Simulation summary

Task: estimate the r2SCAN+D3(BJ)+SOC result for a neutral K vacancy defect (Vac_K) (site 1 of 2) in trigonal Nb2ZrK3O9 (space group P-3m1, no. 164) (30-atom supercell, referenced to the pure elements).
Answer: formation energy 5.5 eV

Task: estimate the PBEsol+DMFT result for a neutral S vacancy defect (Va_S) (4-fold site) in tetragonal PdV4S8 (space group I-4m2, no. 119) (calculated in a cell of 26 atoms).
Answer: largest lasting moment of a d shell in the paramagnet 1.084 μB and largest instantaneous moment of a d shell 2.046 μB

Q: What does SCAN give for A15 Mo3Si?
A: The density of states within about 0.4 eV of the Fermi level is 0.455 states/eV per atom.

Q: What does DFT-LDA give for a Sc atom occupying a Ti lattice site (Sc_Ti) in monoclinic GaTiF5 (space group C2/c, no. 15) (on 1 of 4 sublattice sites)?
A: The net spin moment of the cell is 0.999 μB and the largest spin moment on one atom is 0.350 μB.

Task: estimate the DFT (PBEsol) result for Cs2CaCd2S4 (space group C2/m).
Answer: mean electron effective mass 0.27 electron masses

Q: What does r2SCAN meta-GGA give for monoclinic Ga2HgCd3Cu2Se8 (space group C2, no. 5)?
A: The volume is 25 Å³ per atom.

Task: estimate the DFT (PBEsol) result for a nanosheet of MnS2.
Answer: electron affinity 5.7 eV

Q: What does HSE06+D3(BJ) give for trigonal Ga7InTe3Se5 (space group P3m1, no. 156)?
A: The theoretical widest gap near the Fermi level is 1.105 eV and the theoretical gap between filled and empty levels is 1.105 eV.

Task: estimate the PBEsol+DMFT result for Ir2Co3Ag (space group P3m1).
Answer: theoretical band gap 0.0 eV

Q: What does PET-OMat-S (machine-learned potential) give for the orthorhombic NiNbAs(100) surface (space group Pnma, no. 62) (slab thickness = 6.2 Å)?
A: The surface energy is 2.0 J/m².

Task: estimate the PET-OMat-S (machine-learned potential) result for the hexagonal Co3Mn(11-20) surface (space group P-6m2, no. 187) (slab thickness = 7.3 Å).
Answer: surface energy 2.6 J/m²

Task: estimate the r2SCAN meta-GGA result for a neutral Co vacancy defect (Vac_Co) in rhombohedral Co2BaP2O8 (space group R-3, no. 148) (calculated in a cell of 52 atoms).
Answer: mean outward shift of the defect site's first shell of neighbours 0.133 Å and largest shift of a host atom 0.207 Å

Q: What does r2SCAN meta-GGA give for the monoclinic HgBa2AsSb(010) surface (space group P21/m, no. 11) (slab thickness = 4.7 Å)?
A: The electron affinity is 2.4 eV.

Task: estimate the HSE06 hybrid DFT result for a P atom occupying a N lattice site (P_N) in trigonal Al2Ta4CN (space group P-3m1, no. 164) (on 1 of 4 sublattice sites).
Answer: density of states within about 0.4 eV of the Fermi level 0.250 states/eV per atom

Q: What does HSE06 hybrid DFT give for tetragonal AlGaIn2As4 (space group I-42m, no. 121)?
A: The theoretical widest gap near the Fermi level is 1.169 eV and the theoretical gap between filled and empty levels is 1.169 eV.

Task: estimate the optPBE-vdW result for a neutral Sc vacancy (next to 5 Cl and 1 Ni) in Sc7NiCl12 (space group R-3) (40-atom cell).
Answer: net spin moment of the cell 1 μB and largest spin moment on one atom 0.366 μB